Computed values

Calculations on C4H4AgF4N2NbO (Cmce) with r2SCAN+rVV10 yield a C–H nearest-neighbor distance of 1.08 Å, a C–N nearest-neighbor distance of 1.34 Å, a Nb–O nearest-neighbor distance of 1.80 Å, a Nb–F nearest-neighbor distance of 1.92 Å and an Ag–N nearest-neighbor distance of 2.17 Å.
With r2SCAN+rVV10, we obtain for Ge1 Hg1 Na2 S4 (I-4) a Ge–S nearest-neighbor distance of 2.22 Å, a Hg–S nearest-neighbor distance of 2.54 Å and a Na–S nearest-neighbor distance of 2.68 Å.
With r2SCAN meta-GGA, we obtain for Ge2 Mg1 Rh1 Sr1 (I-4m2) a Mg–Ge nearest-neighbor distance of 2.59 Å, a Rh–Ge nearest-neighbor distance of 2.59 Å and a Sr–Ge nearest-neighbor distance of 3.29 Å.
With r2SCAN meta-GGA, we obtain for Al1 Pt1 Sc1 (Pnma) a Pt–Al nearest-neighbor distance of 2.54 Å and a Sc–Pt nearest-neighbor distance of 2.72 Å.
With r2SCAN+rVV10, we obtain for Cs3Sm2TbSe6 (C2/m) a Tb–Se nearest-neighbor distance of 2.90 Å, a Sm–Se nearest-neighbor distance of 2.94 Å and a Cs–Se nearest-neighbor distance of 3.56 Å.
Calculations on As1 Br1 Cs1 F3 (P-1) with r2SCAN meta-GGA yield an As–F nearest-neighbor distance of 1.76 Å, an As–Br nearest-neighbor distance of 3.04 Å and a Cs–F nearest-neighbor distance of 3.11 Å.
Calculations on Co2 O8 Sr1 V2 (I41cd) with r2SCAN+U yield a V–O nearest-neighbor distance of 1.68 Å, a Co–O nearest-neighbor distance of 2.04 Å and a Sr–O nearest-neighbor distance of 2.61 Å.
With r2SCAN meta-GGA, we obtain for LaTa2Ru3 (P4/mmm) a Ta–Ru nearest-neighbor distance of 2.61 Å and a shortest La–La bond length of 3.16 Å.
With r2SCAN meta-GGA, we obtain for Co2TiSi (Fm-3m) a Co–Si nearest-neighbor distance of 2.47 Å and a Co–Ti nearest-neighbor distance of 2.47 Å.
With r2SCAN meta-GGA, we obtain for MnRuAs4 (P2/m) a shortest As–As bond length of 2.47 Å, a Ru–As nearest-neighbor distance of 2.47 Å and a Mn–As nearest-neighbor distance of 2.48 Å.
With r2SCAN meta-GGA, we obtain for Ir1 Pt1 Rh2 (P4/mmm) a Rh–Ir nearest-neighbor distance of 2.67 Å and a shortest Pt–Pt bond length of 2.71 Å.
Calculations on As4 Rh1 (P21/c) with r2SCAN meta-GGA yield a shortest As–As bond length of 2.44 Å and a Rh–As nearest-neighbor distance of 2.50 Å.
With r2SCAN meta-GGA, we obtain for C2 Ga2 Mo3 V1 (P3m1) a V–C nearest-neighbor distance of 2.03 Å, a Mo–C nearest-neighbor distance of 2.11 Å, a V–Ga nearest-neighbor distance of 2.69 Å and a Mo–Ga nearest-neighbor distance of 2.74 Å.
With r2SCAN meta-GGA, we obtain for Ag1 Ir1 Zr4 (P4/mmm) a Zr–Ir nearest-neighbor distance of 2.85 Å and a Zr–Ag nearest-neighbor distance of 3.02 Å.
With r2SCAN meta-GGA, we obtain for Ag3 Mg1 Se6 Y2 (C2/m) a Mg–Se nearest-neighbor distance of 2.69 Å, an Ag–Se nearest-neighbor distance of 2.74 Å and an Y–Se nearest-neighbor distance of 2.83 Å.
Calculations on Fe4 La1 O12 Sr3 (Im-3m) with r2SCAN+U yield a Fe–O nearest-neighbor distance of 1.94 Å, a La–O nearest-neighbor distance of 2.70 Å and a Sr–O nearest-neighbor distance of 2.74 Å.